Computed values

Crystal  Symmetry  Case  Theory  Computed band gap [eV]
ordered TlBr₀.₈I₀.₂(100)  C2/m, No. 12  13.5 Å thick  HSEsol  3.1
TiNiSi(10-10)  P-62m, No. 189  15.7 Å thick  HSE06  0.0